Simulation summary

According to r2SCAN+rVV10, one Cl2 molecule in non-crystalline TiSi2O6 (most stable site in a single supercell, center 2.98 Å from the nearest unperturbed host atom, shortest guest–host distance d(Cl–O) = 3.22 Å, static) (remark: a learned potential made the glass; bonds of the glass change; for the intact gas, which may also react with the glass) has a harmonic wavenumber of the guest with the glass held still (highest mode) of 550 cm-1, a harmonic wavenumber of the guest with the glass held still (2nd highest mode) of 100 cm-1, a harmonic wavenumber of the guest with the glass held still (3rd highest mode) of 90 cm-1, a harmonic wavenumber of the guest with the glass held still (4th highest mode) of 70 cm-1, a harmonic wavenumber of the guest with the glass held still (5th highest mode) of 60 cm-1 and a harmonic wavenumber of the guest with the glass held still (6th highest mode) of 30 cm-1.

According to one-shot HSE06 on r2SCAN+rVV10 orbitals and geometries, a free-standing (111) film of 3 cation layers cut from non-polar orthorhombic (Pbcn) ZrO2 (indexed on a 5.0 × 5.6 × 5.2 Å cell, bare) (remark: not checked against measurements; the Pbcn crystal isn't quite a minimum; it may have no barrier to the lower form; only metastable; the k-mesh can miss a band edge) has an ionisation energy (face with the higher vacuum level) of 7.88 eV, an ionisation energy (face with the lower vacuum level) of 7.42 eV, an electron affinity (face with the higher vacuum level) of 2.79 eV and an electron affinity (face with the lower vacuum level) of 2.34 eV.